PBEsol run on Co4Ni5 in I4/mmm, (100) surface, 7.4 Å film finished: work function = 4.58 eV
r2SCAN+SOC run on (010)-oriented MoPd5 surface in Cmmm, 17.4 Å film finished: work function = 4.52 eV
PBEsol run on (110)-oriented ScHfZn2 surface in Fm-3m, 6.9 Å film finished: work function = 4.15 eV
HSE06 run on (010)-oriented Mg8Ag2In surface in Imm2, 21.3 Å film (remark: doubtful) finished: work function = 3.76 eV
LDA run on (001)-oriented CoSn4 surface in I4_1/acd, 5.8 Å film finished: work function = 4.47 eV
r2SCAN run on (110)-oriented V2Mo surface in I4/mmm, 8.5 Å film finished: work function = 4.75 eV
vdW-DF2 run on (110)-oriented WRu2Al surface in P4/mmm, 4.2 Å film finished: work function = 4.63 eV
rev-vdW-DF2 run on (110)-oriented W2MoGe2Si4 surface in I4mm, 4.6 Å film finished: work function = 4.69 eV
PBEsol run on CaMgGa2Al, (100) surface slab, about 11 Å thick, with Sn for the outermost Al finished: work function = 3.98 eV
SG4 run on (010)-oriented InAuZrTe3 surface in Cmcm, 14.9 Å film finished: work function = 3.94 eV
r2SCAN+D3(BJ) run on Zr3VS8 in R-3m, 2D sheet, 2 layers finished: work function = 6.32 eV
LDA run on (001)-oriented TiSiGe surface in P2/c, 6.3 Å film finished: work function = 4.81 eV
LDA run on TiV2Se6 in C2/m, sheet, 1 layer finished: work function = 5.42 eV
HSE06 run on (100)-oriented WCo2Ni surface in I4/mmm, 7.2 Å film finished: work function = 4.68 eV
PBEsol run on (0001)-oriented VCo2Ni surface in R-3m, 6.0 Å film (remark: doubtful) finished: work function = 5.18 eV
HSE06 run on (110)-oriented HfZrTi2N4 surface in P4mm, 4.4 Å film finished: work function = 2.74 eV
vdW-DF-cx run on Co3AuSn2, (10-10) surface slab, about 11 Å thick (on the ordered crystal's own axes), with Bi for the outermost Sn finished: work function = 4.25 eV
MS1 run on LaIrGe, (001) surface slab, about 10 Å thick (on the ordered crystal's own axes) finished: work function = 3.46 eV
HSE06 run on V4Mo, (0001) surface slab, about 9 Å thick ({111} on the underlying cubic axes) finished: work function = 3.71 eV
r2SCAN run on TiTaMo3 in Fmm2, (010) surface, 9.1 Å film finished: work function = 4.65 eV
r2SCAN run on (010)-oriented La2CoPtGe4 surface in Amm2, 6.4 Å film finished: work function = 3.84 eV
HSE06 run on Ta2Rh2In, (001) surface slab, about 8 Å thick (on the ordered crystal's own axes), with V for the outermost Ta finished: work function = 3.41 eV
LDA run on TaPd6Cu5, (010) surface slab, about 12 Å thick ({110} on the underlying tetragonal axes), with Ag for the outermost Cu finished: work function = 4.84 eV
BEEF-vdW run on (100)-oriented La3Cu surface in Pnma, 7.0 Å film finished: work function = 3.06 eV
TPSS run on SiTe2, substitutional Al impurity at the Si site in a sheet, 1 in 8 finished: work function = 5.19 eV
PBEsol run on (100)-oriented U2Fe2Sn surface in P4/mbm, 10.8 Å film finished: work function = 3.51 eV
optPBE-vdW run on (001)-oriented Nb2B3 surface in Cmcm, 6.2 Å film finished: work function = 4.52 eV
PBEsol run on CuGeP2 in I-42d, (110) surface, 5.6 Å film finished: work function = 5.21 eV
r2SCAN run on B2 ScIr in Pm-3m, (110) surface, 6.8 Å film finished: work function = 4.24 eV
BEEF-vdW run on Nb5TiC6 in C2/m, (010) surface, 4.7 Å film finished: work function = 4.24 eV
HSE06 run on (10-10)-oriented Ca3Au2AgIn3 surface in P-62m, 6.8 Å film finished: work function = 3.01 eV
r2SCAN+D3(BJ) run on Sc2BiSe in R-3m, (10-10) surface, 6.9 Å film finished: work function = 3.96 eV